Q: What does AM05 give for SrCaMg2Ag4 (No. 25) (biaxial ε∥ = -1.2%, (010) plane)?
A: The density of states within about 0.2 eV of the Fermi level is 0.470 states/eV per atom.

Task: estimate the DFT (LDA) result for La3Ga (No. 123).
Answer: density of states within about 0.2 eV of the Fermi level 1.254 states/eV per atom and mean Fermi velocity 3.536 10⁵ m/s

Task: estimate the DFT (r2SCAN) result for Ti2Co2Ag (P4/mbm) (on the lattice of Hf2Co2Ag).
Answer: density of states within about 0.2 eV of the Fermi level 0.831 states/eV per atom, shear modulus (Hill average) 40.59 GPa, Young's modulus (Hill average) 102.9 GPa, elastic constant C11 118.9 GPa, elastic constant C12 68.43 GPa and elastic constant C13 39.29 GPa

Q: What does OFR2 give for Rb2LiCdF6 (No. 225) (biaxial ε∥ = +1%, (001) plane)?
A: The density of states within about 0.2 eV of the Fermi level is 0.745 states/eV per atom.

Task: estimate the HSE12s result for ScRh2Ga4 (No. 166).
Answer: density of states within about 0.2 eV of the Fermi level 0.354 states/eV per atom

Q: What does DFT (PBEsol) give for Ba2PtPdPb4 (No. 38)?
A: The density of states within about 0.2 eV of the Fermi level is 0.388 states/eV per atom.

Task: estimate the DFT (PBEsol) result for Sr4Ni3P (No. 25).
Answer: density of states within about 0.2 eV of the Fermi level 0.562 states/eV per atom

Q: What does DFT (r2SCAN) give for Sr3Zn (No. 123) (biaxial ε∥ = +1%, (001) plane)?
A: The density of states within about 0.2 eV of the Fermi level is 0.953 states/eV per atom, the mean Fermi velocity is 3.494 10⁵ m/s, the energy relative to the unstrained cell is 0.750 meV/atom and the mean in-plane stress, positive in tension is 0.284 GPa.

Q: What does WC give for Ti3Ru2Cu (No. 164)?
A: The density of states within about 0.2 eV of the Fermi level is 0.606 states/eV per atom.

Q: What does optB86b-vdW give for NiCoSn4 (No. 97)?
A: The density of states within about 0.2 eV of the Fermi level is 0.491 states/eV per atom.

Task: estimate the r²SCAN-L result for Rh5Ni3 (No. 119).
Answer: density of states within about 0.2 eV of the Fermi level 1.265 states/eV per atom, spin polarisation near the Fermi level -15.03 % and largest spin moment on one atom 0.790 μB

Q: What does GAM give for Ta6V2Pt (No. 71)?
A: The density of states within about 0.2 eV of the Fermi level is 0.945 states/eV per atom.

Q: What does DFT (PBEsol) give for NbCuTe2 (No. 11)?
A: The density of states within about 0.2 eV of the Fermi level is 0.335 states/eV per atom.

Task: estimate the DFT (r2SCAN) result for FeMnO3 (No. 11).
Answer: density of states within about 0.2 eV of the Fermi level 0.166 states/eV per atom, spin polarisation near the Fermi level -61.50 % and largest spin moment on one atom 3.735 μB

Q: What does DFT (r2SCAN) give for MnFePt2Ni4 (No. 25) (biaxial ε∥ = +1.6%, (001) plane)?
A: The density of states within about 0.2 eV of the Fermi level is 0.483 states/eV per atom, the spin polarisation near the Fermi level is -39.72 % and the largest spin moment on one atom is 3.739 μB.

Task: estimate the DFT (LDA) result for Ga4S2Se3Te (No. 6).
Answer: density of states within about 0.2 eV of the Fermi level 0.127 states/eV per atom

Q: What does DFT (LDA) give for CoPdSi2 (No. 26)?
A: The density of states within about 0.2 eV of the Fermi level is 0.290 states/eV per atom.

Q: What does OFR2 give for CaFePdSi2 (I-4m2)?
A: The density of states within about 0.2 eV of the Fermi level is 0.422 states/eV per atom.

Task: estimate the WC result for Pt3S3TeSe2 (Cm) (+1.6% biaxial strain in the (001) plane, other dimensions held).
Answer: density of states within about 0.2 eV of the Fermi level 0.159 states/eV per atom

Q: What does r²SCAN+SOC give for Ba2UCuS6 (No. 225)?
A: The density of states within about 0.2 eV of the Fermi level is 0.750 states/eV per atom.

Q: What does TPSS give for Ag7Ga2 (No. 164) (+2% [0001] uniaxial strain)?
A: The density of states within about 0.2 eV of the Fermi level is 0.269 states/eV per atom.

Q: What does DFT (PBEsol) give for Sr2Cu2TiSe5 (No. 12)?
A: The density of states within about 0.2 eV of the Fermi level is 0.216 states/eV per atom.

Q: What does DFT (LDA) give for Cr3Ru (Pm-3n) (on the lattice of Cr3Co)?
A: The density of states within about 0.2 eV of the Fermi level is 1.236 states/eV per atom and the largest spin moment on one atom is 0.000 μB.

Q: What does DFT (PBEsol) give for Mg3Pt2In2 (No. 166)?
A: The density of states within about 0.2 eV of the Fermi level is 0.289 states/eV per atom, the shear modulus (Hill average) is 27.19 GPa, the Young's modulus (Hill average) is 74.50 GPa, the elastic constant C11 is 163.7 GPa, the elastic constant C12 is 127.8 GPa and the elastic constant C13 is 38.65 GPa.

Q: What does MS0 give for ZrNiSi3 (No. 65) (P = 6 GPa)?
A: The density of states within about 0.2 eV of the Fermi level is 0.202 states/eV per atom.

Q: What does DFT (PBEsol) give for FeCo3Al2 (No. 123) (+1% [001] uniaxial strain, lateral dimensions fixed)?
A: The density of states within about 0.2 eV of the Fermi level is 0.391 states/eV per atom, the spin polarisation near the Fermi level is 22.20 %, the largest spin moment on one atom is 2.771 μB, the magnetocrystalline anisotropy (positive for an easy axis) is 0.033 meV/atom, the magnetocrystalline anisotropy per volume (positive for an easy axis) is 0.466 MJ/m³ and the orbital moment of the most magnetic element is 0.051 μB.

Task: estimate the DFT (r2SCAN) result for RuRh8 (I4/mmm) (-2% biaxial strain in the (001) plane).
Answer: density of states within about 0.2 eV of the Fermi level 1.059 states/eV per atom, energy relative to the unstrained cell 18.33 meV/atom and mean in-plane stress, positive in tension -10.70 GPa

Task: estimate the TASK result for PbHgSeTe (No. 99) (fixed PbSnSeTe cell).
Answer: density of states within about 0.2 eV of the Fermi level 0.552 states/eV per atom

Task: estimate the AM05 result for Zr2CuAsP (No. 156) (P = 5 GPa).
Answer: density of states within about 0.2 eV of the Fermi level 0.491 states/eV per atom

Task: estimate the SCAN+rVV10 result for La2Ir3NiP4 (No. 115) (under +2.4% shear between [110] and [001]) (remark: doubtful: the cells may differ in a second way, such as a distortion that only some of them made, so their differences needn't come from the stated change).
Answer: density of states within about 0.2 eV of the Fermi level 0.540 states/eV per atom

Q: What does DFT (r2SCAN) give for Ce2NiRh5B2 (I4/mmm)?
A: The density of states within about 0.2 eV of the Fermi level is 1.912 states/eV per atom, the spin polarisation near the Fermi level is 84.93 % and the largest spin moment on one atom is 0.407 μB.

Q: What does hybrid DFT (HSE06) give for Zr3Pd2PtIn3 (P-62m) (on the lattice of Ti3Pd2PtIn3) (remark: doubtful)?
A: The density of states within about 0.2 eV of the Fermi level is 0.493 states/eV per atom.